Computed values

| crystal | symmetry | functional | enthalpy of formation [eV/atom] |
|---|---|---|---|
| cesium hexaiodotitanate | Fm-3m | rev-vdW-DF2 | -1.17 |
| SiH<sub>2</sub>F<sub>2</sub>·H<sub>2</sub>O | P2<sub>1</sub> | r²SCAN+D4 | -1.44 |
| CuGaF6 | R-3 | r2SCAN meta-GGA | -2.26 |
| KBC2N4 | I-42d | r2SCAN meta-GGA | -0.41 |